1. MnCuZn4 in P4/mmm: r2SCAN interband ε2 (0.5 eV) 41, interband ε2 (0.75 eV) 38, interband ε2 (1 eV) 24, interband ε2 (1.25 eV) 22, interband ε2 (1.5 eV) 15, interband ε2 (2 eV) 17
2. rhombohedral AgAu8Ga6 in R-3, #148: r2SCAN interband ε2 (3 eV) 7.6, interband ε2 (5 eV) 4.5